Computed values

Within hybrid DFT (HSE06), AlAs$_2$Ga$_2$InN$_2$ [Pm] (biaxial ε$_∥$ = +1.5%, (001) plane) is found to have a calculated VBM–CBM gap of 0.53 eV. Within DFT (PBEsol), SSnY$_2$ [R$\bar{3}$m] is found to have an E$_f$ of -1.43 eV/atom. HNTi [F$\bar{4}$3m] was studied in SCAN+rVV10, where its average volume per atom equals 8.3 A^3/atom. La2AgCuSi2 [P-6m2] was studied in MS-PBEl, where its DOS within ~0.2 eV of E$_F$ equals 0.496 states/eV per atom. LaY5Sc2O12 [P1] was studied in DFT (r2SCAN), where its average volume per atom equals 14.5 A^3/atom. AgAuLa$_2$ [R3m] was studied in DFT (PBEsol), where its DOS within ~0.2 eV of E$_F$ equals 1.300 states/eV per atom, its mean carrier speed at the Fermi energy equals 1.793 10⁵ m/s, its C$_{11}$ equals 53.69 GPa, its C$_{12}$ equals 48.29 GPa, its C$_{13}$ equals 56.38 GPa and its C$_{33}$ equals 71.95 GPa. Within hybrid DFT (HSE06), C$_2$InKO$_6$ [R$\bar{3}$] (biaxial ε$_∥$ = +1.6%, (0001) plane) is found to have an average volume per atom of 13.5 A^3/atom. Within DD-r2SCANH, Au$_2$Br$_3$Cl$_2$Cs$_3$ [I4/mmm] is found to have a calculated VBM–CBM gap of 3.85 eV. SSe$_4$Sn$_2$Te$_3$Ti$_2$ [P1] (+3.6% shear deformation between [010] and [001]) was studied in optPBE-vdW, where its total energy per atom referenced to zero strain equals 1.325 meV/atom and its shear stress equals 0.358 GPa. CaInMgZn$_2$ [I$\bar{4}$m2] was studied in SG4, where its DOS within ~0.2 eV of E$_F$ equals 0.479 states/eV per atom. Within EAM (force field), Co$_3$TaTi$_4$ [P4/mmm] (uniaxially strained by +0.8% along [110]) is found to have a total energy per atom referenced to zero strain of 0.226 meV/atom and a uniaxial tensile stress (negative in compression) of 0.577 GPa. Within DFT (r2SCAN), V2ZnN [P63/mmc] (on the lattice of Ti2ZnN) is found to have a basal-plane ρ$_e$-ph at 300 K of 49.60 uOhm cm, a c-axis resistivity due to electron-phonon scattering at 300 K of 52.21 uOhm cm, an electron-phonon coupling strength λ of 0.515 and an electron mean free path at 300 K of 2.908 nm.